compound	space group	system	method	remark	result	observed
monoclinic Li2LaYSe4	P2/m	-	PBEsol	-	frequency of the lowest Γ-point optical mode (negative values denote imaginary frequencies) 49.05 1/cm; orientationally averaged electronic relative permittivity εr,∞ 7.119; long-wavelength refractive index n∞ averaged over polarisation directions 2.668	-
trigonal PtSeTe	P-3m1	-1.5% uniaxial strain along [1-100]	r²SCAN+D3(BJ)	-	unit cell dimension a 3.864 Å; length of lattice vector c 10.32 Å; crystal density 9.905 g/cm^3; mean nearest-neighbour (NN) spacing 2.600 Å; shortest Te–neighbor distance in the first coordination shell 2.656 Å; longest Te–X distance (X = first-shell neighbor) 2.665 Å	-
Au	-	-1.5% biaxial strain in the (111) plane	r2SCAN	doubtful: the k-mesh, or the interpolation on it, may be too coarse	intrinsic resistivity at 300 K 2.7 μΩ·cm	unstrained Au (Fm-3m): resistivity = 2.35 μΩ cm (bulk)
HfZr3Ge2N2	P3m1	-	PBEsol	without LO-TO splitting	ω_max(Γ) 540 1/cm	-
rhombohedral ZrGe2N4	R3m	-	AK13	-	conduction-band effective mass 0.17 m_e	-
D022 TiAl3	I4/mmm	-	HSE06	without LO-TO splitting	ω_max(Γ) 359 1/cm	-
tetragonal Pb5Sb2OTe	P4/mmm	-	SevenNet-0 (machine-learned potential)	-	frequency of the lowest Γ-point optical mode (negative values denote imaginary frequencies) -199.8 1/cm	-
rhombohedral Ga3BP4	R3m	at 10 GPa	PBEsol	-	cell volume per atom 16.4 Å^3/atom	-
orthorhombic HfGeO4	Cmmm	+3% biaxial strain in the (001) plane	WC	-	strain energy per atom 22.13 meV atom⁻¹; average in-plane normal stress (+ tensile, − compressive) 10.06 GPa	-
tetragonal BaZnSi2N4	I-4	-	GLLB-SC	-	directionally averaged hole effective mass (harmonic mean) 1.524 m_e	-
CdZnSn2As4	I-4	at 4.5 GPa	HSE06	-	calculated Eg 0.78 eV	-
trigonal KNaAg2Te2	P-3m1	-	HLE17	-	conduction-band effective mass 0.15 m_e	-
triclinic Zn3CdAl4As4O4	P1	-	BLYP	doubtful: it includes the strain energy of another functional's geometry	enthalpy of mixing ΔH_mix from the Pca21 end members ZnAlAsO and CdAlAsO 0.802 meV atom⁻¹	-
monoclinic YLu3O8	Cm	-	PBEsol	-	εs 11.2	-
half-Heusler HfPtGe	F-43m	-	optB88-vdW	-	bulk modulus K 149 GPa	-
rhombohedral Cd5STe4	R3m	-0.8% uniaxial strain along [1-100]	rVV10	doubtful: the gap is so narrow that the bands may be crossed or inverted	calculated Eg 0.06 eV	-
cubic MgScIrNi	F-43m	-	vdW-DF-cx	-	cell volume per atom 15.1 Å^3/atom	-
BaHOI	P63mc	-	HSE06	-	calculated min. direct gap 4.940 eV	-
hexagonal TaAu2	P63/mmc	-	PBEsol	-	formation energy per atom 0.08 eV per atom	-
SbOBr	P4/nmm	-	HSE06	doubtful: it relaxed to a cell whose proportions differ from the given one's by over 8%	calculated Eg 2.51 eV	-
hexagonal HgSnS2	P63mc	-	r²SCAN+rVV10	-	frequency of the lowest Γ-point optical mode (negative values denote imaginary frequencies) 12.96 1/cm	-
Cs2PbCl2At2	I4/mmm	+1% uniaxial strain along [110]	PBEsol	-	frequency of the lowest Γ-point optical mode (negative values denote imaginary frequencies) 19.05 1/cm; orientationally averaged electronic relative permittivity εr,∞ 4.121; long-wavelength refractive index n∞ averaged over polarisation directions 2.030	-
rhombohedral Cd4S2SeTe	R3m	+1.5% uniaxial strain along [1-100], other dimensions held	PET-OMAD-S (machine-learned potential)	without LO-TO splitting	ω_max(Γ) 282 1/cm	-
ZrMoRu	I4mm	-	SOGGA	-	density of states within about 0.2 eV of the Fermi energy 0.954 states/eV per atom; avg. Fermi velocity vF 3.441 10⁵ m/s	-